a learned potential (on structures that it relaxed and DFT didn't) gives V3CN (space group #12) (ion: N, by: vacancy, directions: 1) a vacancy-mediated N migration barrier (MLIP) of 3.01 eV.